SrSiV2O8 in P-3
functional: PBEsol
computed minimum direct band gap: 3.014 eV

Ag₂CdSiS₂Se₂(110) surface in Fmm2, no. 42, 8.5 Å thick
functional: HSE06
VBM depth below vacuum: 6.13 eV

SrMg₄(001) surface in I4/m, no. 87, 10.6 Å thick
functional: PET-OMAD-S (machine-learned potential)
E_surf: 0.51 J/m^2

Sr₂RhCuO₆, (100) thin film, ≈10 Å thick, O → C substitution at the outermost O sites
functional: HISS
remark: doubtful
net magnetization: 0.25 Bohr magnetons per atom

SrAg5 in F-43m, Y substituting for Sr, 1 in 4
functional: r2SCAN
cell parameter a: 7.909 Å
avg. dopant–NN distance (16 neighbors): 3.235 Å
ΔV/V (per-atom volumes): -1.353 %

AgCrO₃F in C2/m, no. 12
functional: optB88-vdW
computed largest eigenvalue gap in the neighborhood of the Fermi level: 1.526 eV
computed gap between the highest occupied and lowest unoccupied levels: 1.526 eV

Hf₂Te₃Se₅ in Pm, no. 6
functional: PET-OMAD-S (machine-learned potential)
K0: 34 GPa

La2Sb in Pnma, (001) surface, 15.7 Å film
functional: r2SCAN
DOS near EF (about ±0.2 eV): 1.120 states/eV per atom

RbKMgH4 in I4mm, (100) surface, 6.1 Å film
functional: sX-LDA
VBM depth below vacuum: 3.89 eV

TiCo(010) surface in Pnma, no. 62, 6.1 Å thick
functional: HSE06
remark: doubtful: it includes the strain energy of another functional's geometry
E_surf: 2.59 J/m^2

PdAu3 in P63/mmc, (0001) surface, 9.4 Å film
functional: MS0
remark: doubtful
DOS near EF (about ±0.2 eV): 0.417 states/eV per atom

Co₂Ni(110) surface in I4/mmm, no. 139, 5.2 Å thick
functional: PBEsol+DMFT
long-time d-shell moment in the paramagnet (maximum over sites): 1.437 Bohr magnetons
maximum short-time (τ = 0) d-shell moment: 1.813 Bohr magnetons
mass enhancement m*/m: 3.559

BaTeSe in Imm2
functional: PET-MAD-S 1.6 (machine-learned potential)
heat of formation: -1.51 eV per atom

ZrBi(001) surface in P2₁3, no. 198, 8.6 Å thick
functional: PBEsol
DOS near EF (about ±0.4 eV): 0.709 states/eV per atom

CaMg2Rh in Pnma, (010) surface, 7.8 Å film
functional: optPBE-vdW
work function: 3.37 eV

Rh₂ZnB in P2₁/m, no. 11, neutral B vacancy defect, 32-atom supercell
functional: r2SCAN
average outward movement of the atoms coordinating the defect site: 0.014 Å
maximum change in position of a host atom: 0.085 Å